{"formula": "IrSF", "sg": "#31", "xc": "r²SCAN+rVV10", "mass per unit volume [g/cm³]": 9.20, "decomposition energy ΔEd (compound minus competing phases) [meV atom⁻¹]": 98, "energy of cohesion [eV atom⁻¹]": 4.76}
{"formula": "ReRu", "sg": "#187", "xc": "r2SCAN", "magnetic moment per atom [μ_B/atom]": 0.00}
{"formula": "Cs3FeI5", "sg": "Cmmm", "xc": "r²SCAN+U+rVV10", "site magnetic moment (max.) [Bohr magnetons]": 3.58, "volume magnetization μ0M [T]": 0.00, "energy change from FM to the most stable non-FM ordering [meV per magnetic atom]": -6}
{"formula": "GeSi2P4", "sg": "P-3m1", "xc": "r²SCAN+rVV10", "magnetic moment per atom [μ_B/atom]": 0.00}
{"formula": "Ta3Pt4C", "sg": "P4/nmm", "xc": "r2SCAN", "mass per unit volume [g/cm³]": 18.54, "decomposition energy ΔEd (compound minus competing phases) [meV atom⁻¹]": 64, "energy of cohesion [eV atom⁻¹]": 7.50, "DOS at EF [per eV per atom]": 0.37}
{"formula": "CaMnBeP2", "sg": "P3m1", "xc": "HSE06", "theoretical VBM–CBM gap [eV]": 1.47}
{"formula": "TaCo6Ga", "sg": "Fm-3m", "xc": "r2SCAN", "volume per atom [Å³/atom]": 11.9}
{"formula": "Ga3Se4", "sg": "P2", "xc": "r²SCAN+rVV10", "formation energy [eV atom⁻¹]": -0.61}